With r2SCAN, we obtain for NbNiOs(0 1 2) (Pnma) (treated as non-magnetic) a WF of 4.39 eV.
With r2SCAN, we obtain for Mo2Ti(01-12) (P-3m1) a WF of 4.03 eV.
Calculations on Cr2MnO6(1 1 0) (P4_2/mnm) with r2SCAN yield a WF of 6.45 eV.
With r2SCAN, we obtain for Ir2OsTi(2 2 1) (P4/mmm) a WF of 4.68 eV.
Calculations on the (001) surface of YB2C2 (P4/mbm) with r2SCAN yield a WF of 3.29 eV.
With r2SCAN, we obtain for Be3Mn(0001) (P6_3/mmc) a WF of 4.65 eV.
With r2SCAN+rVV10, we obtain for AlSc2Zn(1 1 1) (Fm-3m) a WF of 3.66 eV.
With r2SCAN, we obtain for AlInY(11-28) (P6_3/mmc) a WF of 3.70 eV.
Calculations on NSY2(10-14) (R-3m) with r2SCAN yield a WF of 2.03 eV.
With r2SCAN+rVV10, we obtain for NbO4Sr2(1 0 1) (I4/mmm) a WF of 2.61 eV.
Calculations on TaW6(10-14) (R-3m) with r2SCAN+D4 yield a WF of 4.36 eV.
Calculations on SiTc2Ti(3 1 1) (Fm-3m) with r2SCAN yield a WF of 3.82 eV.
Calculations on ordered Tc3Ge0.5Si0.5(0 0 1) (P4/mmm) with PBEsol yield a WF of 4.59 eV.
Calculations on the (0001) surface of Sc4Hf2Tc3Al3 (P-3m1) with r2SCAN yield a WF of 3.90 eV.
Calculations on IrSiV6(2 1 0) (Pm-3) with r2SCAN yield a WF of 4.19 eV.
Calculations on B4ErW(0 1 0) (Pbam) with r2SCAN yield a WF of 4.49 eV.